In4P2NSb (space group P3m1) | LDA | formation energy per atom: 0.0 eV per atom
Nb4Co5Ir3 (space group P2/m) | HSE06 (remark: doubtful) | formation energy per atom: -0.3 eV per atom